DFT results

Compound; Symmetry; System; Method; Remark; Result
CaMnIrGe2; I-4m2; (100) surface plane, slab thickness = 8.0 Å; PBEsol; -; γ_surf 1.5 J m⁻²
Cs3RbCa2H8; Amm2; -; PBEsol; -; me* 0.70 m0
Cs2NaVO4; P2_1/m; (010) surface plane, slab thickness = 12.3 Å; HSE06; -; γ_surf 0.3 J m⁻²
Hf2TaIr; P4/mmm; (110) surface plane, slab thickness = 9.2 Å; HSE06; -; work function φ 4.3 eV
TlAuI6; C2/m; -; MACE-MPA-0 (machine-learned potential); -; K0 7 GPa
In3GaN2As2; Cm; (010) surface plane, slab thickness = 3.8 Å; HISS; -; EA 3.3 eV
Ag3PtF7; Cm; neutral Li_i defect, 33-atom cell, chemical potentials of the pure elements; r²SCAN; doubtful: it includes the strain energy of another functional's geometry; formation enthalpy -2.4 eV
Tl2MnSiSe4; I-42m; (100) surface plane, slab thickness = 7.9 Å; PBEsol; not the ground state; IP 5.2 eV